First-principles data

Q: What does rev-vdW-DF2//r²SCAN+rVV10 give for RuO4 adsorbed on a full inhibitor layer of hexanethiol (bound by HexSH → C6H13S* + ½ H2; 5.6 per nm²) on TiN (100), bare (1.78 nm² of surface per supercell) (remark: not checked against measurements)?
A: The adsorption energy for molecular (undissociated) adsorption, negative if favorable is -0.43 eV.

Q: What does ωB97M-V//r²SCAN+rVV10 give for tetrakis(dimethylamido)hafnium adsorbed on a full inhibitor layer of aniline (bound by aniline → C6H6N* + H*; 1.4 per nm²) on SiO2 (amorphous, dried, strained exposed Si, 1.4 free OH/nm²) (1.45 nm² of surface per supercell) (remark: not checked against measurements; one patch of a glass that a learned potential made; the slab has a lower form)?
A: The adsorption energy for molecular (undissociated) adsorption, negative if favorable is -2.09 eV.

Q: What does rev-vdW-DF2//r²SCAN+rVV10 give for MoO2Cl2 adsorbed on a full inhibitor layer of (dimethylamino)trimethylsilane (bound by SiMe3(NMe2) → SiC5H14N* + ½ H2; 1.9 per nm²) on bare Cu(110) (1.08 nm² cell) (remark: not checked against measurements)?
A: The adsorption energy for molecular (undissociated) adsorption, negative if favorable is -1.33 eV.

Task: estimate the ωB97M-V//r²SCAN+rVV10 result for GaCl3 adsorbed on a full inhibitor layer of (dimethylamino)trimethylsilane (bound by SiMe3(NMe2) + H* → SiC3H9* + C2H7N; 2.5 per nm²), less one molecule per cell, on amorphous HfO2 surface with an OH density of 6.7 nm⁻² (1.19 nm² of surface per supercell) (remark: not checked against measurements; one patch of a glass that a learned potential made).
Answer: adsorption energy for molecular (undissociated) adsorption, negative if favorable -2.02 eV

Q: What does r²SCAN+rVV10 give for bis(ethylcyclopentadienyl)ruthenium adsorbed on a full inhibitor layer of octylphosphonic acid (bound by OctPO3H2 + NH2* → PC8H18O3* + NH3; 4.3 per nm²) on amorphous Si3N4 with 4.3 NH2 and 4.3 NH per nm² (1.16 nm² cell) (remark: not checked against measurements; one patch of a glass that a learned potential made; the slab has a lower form)?
A: The adsorption energy for molecular (undissociated) adsorption, negative if favorable is -0.62 eV.

Task: estimate the rev-vdW-DF2//r²SCAN+rVV10 result for WCl5 adsorbed on a full inhibitor layer of butanethiol (bound by BuSH → C4H9S* + ½ H2; 6.1 per nm²) on bare W(110) slab (1.48 nm² of surface per supercell) (remark: not checked against measurements; the adsorbed precursor is ionized, so this holds only at about one per cell).
Answer: adsorption energy for molecular (undissociated) adsorption, negative if favorable -1.00 eV

Q: What does r²SCAN+rVV10 give for (cyclopentadienyl)tris(dimethylamido)hafnium adsorbed on a full inhibitor layer of octylphosphonic acid (bound by OctPO3H2 → PC8H18O3* + ½ H2; 5.7 per nm²), less one molecule per cell, on bare Ru(0001) slab (1.57 nm² of surface per supercell) (remark: not checked against measurements; the reference layer relaxed to a lower form)?
A: The adsorption energy for molecular (undissociated) adsorption, negative if favorable is -0.74 eV.

Task: estimate the rev-vdW-DF2//r²SCAN+rVV10 result for H2 adsorbed on AlN(0001), with NH2 on three in four of the top Al atoms and NH3 on the rest, carrying the product of N-H* + RuCp2 → N-Ru(C5H5)* + CpH (1.00 nm² of surface per supercell) (remark: not checked against measurements; the polar slab has an unscreened field; the reference surface relaxed to a lower form).
Answer: adsorption energy for molecular (undissociated) adsorption, negative if favorable -0.07 eV

Q: What does r²SCAN+rVV10 give for (cyclopentadienyl)tris(dimethylamido)hafnium adsorbed on (OH + H)/Si(100)-(2×1) (1 OH and 1 H per dimer, all OH on the same side of the row) (1.18 nm² of surface per supercell) (remark: not checked against measurements)?
A: The adsorption energy for molecular (undissociated) adsorption, negative if favorable is -0.99 eV.